Calculated properties

| compound | space group | system | method | remark | migration energy E<sub>m</sub> within the (010) plane excluding ZPE [eV] | energy barrier to diffusion parallel to the (010) plane with zero-point vibrational energy from r2SCAN [eV] |
|---|---|---|---|---|---|---|
| orthorhombic Mo<sub>2</sub>C | Pbcn | S hopping between interstitial positions, stable configuration: substitutional S on the C sublattice plus the ejected C atom | r²SCAN+rVV10 on rescaled r²SCAN geometries | not checked against measurements; the lowest interstitial has a host atom off its site, which may take a high barrier to reach; in the undisturbed crystal it would dissolve less, bind to vacancies more strongly and perhaps move faster; reaching this path from the most stable site may cost more | 2.38 | 2.36 |